Simulation summary

Crystal & System & Functional & Remark & Areal density of contacts from the film's Pb to the electrode's O [per nm²] & Shortest length of contacts from the film's Pb to the electrode's O [Å] & Mean length of contacts from the film's Pb to the electrode's O [Å] & Areal density of contacts from the film's O to the electrode's Ir [per nm²] & Shortest length of contacts from the film's O to the electrode's Ir [Å] & Mean length of contacts from the film's O to the electrode's Ir [Å] \\
\hline
PbZr$_{0.5}$Ti$_{0.5}$O$_3$(001) thin-film capacitor (polar tetragonal P4mm phase) with O-terminated IrO$_2$(101) electrodes at zero bias (short circuit) & 11 cation planes thick, ending in PbO, ordered alloy, rutile IrO2 strained to fit the film, single domain, at the interface that the polarization points toward & r²SCAN+rVV10 & not checked against measurements; the electrode is strained by up to 5.9%; an interface reacted & 8.4 & 2.30 & 2.40 & 1.0 & 2.45 & 2.45 \\